Computed values

gaseous Ti(tBu)(OMe)3⁺, doublet, cation of: (tert-butyl)trimethoxotitanium
functional: ωB97X-D3(BJ)
centre-to-ligand Ti–C distance: 2.318 Å
centre-to-ligand Ti–O distance: 1.745 Å
narrowest C–Ti–O angle: 105 deg
θ$_{max}$(C–Ti–O): 106 deg
O–Ti–O valence angle: 113 deg